Simulation summary

compound; system; functional; remark; result
Si dangling bond (backed by two Si and one O) with added O near the interface of HfO2 on Si(001); 0.6 Å inside the Si from interface 2, where its bottom (001) surface meets HfO2; HSE06; "one site in one model; the site was built around H, so may be tight; a lower structure may be missing; the passivant also bonds to other atoms; not checked against measurements"; "binding energy (positive if bound) relative to a free O atom (charge -1 before and after) 7.47 eV; binding energy (positive if bound) relative to a free O atom (Fermi level at the VBM of Si) 6.15 eV; binding energy (positive if bound) relative to a free O atom (Fermi level at mid-gap of Si) 7.03 eV; binding energy (positive if bound) relative to a free O atom (Fermi level at the CBM of Si) 7.47 eV"
Si dangling bond (backed by two N and one O) with added O near the interface of Si2N2O on Si(001); depth in a-Si2N2O = 3.4 Å, relative to interface 2; r2SCAN; "one site in one model; the site was built around H, so may be tight; a lower structure may be missing; the passivant also bonds to other atoms; not checked against measurements"; "binding energy (positive if bound) relative to a free O atom (charge -1 before and after) 8.03 eV; binding energy (positive if bound) relative to a free O atom (Fermi level at the VBM of Si) 5.50 eV; binding energy (positive if bound) relative to a free O atom (Fermi level at mid-gap of Si) 6.26 eV; binding energy (positive if bound) relative to a free O atom (Fermi level at the CBM of Si) 7.02 eV"
ordinary Ge–Ge bond carrying an added O atom near the GeO2/Ge(001) interface, with the GeO2 nitrided; d_int = 1.1 Å (in Ge, from interface #2); HISS; "one site in one model; its rebonding leaves an atom further out short of a bond; not checked against measurements"; "binding energy (positive if bound) relative to a free O atom (charge +2 before and after) 5.02 eV; binding energy (positive if bound) relative to a free O atom (charge +1 before and after) 4.78 eV"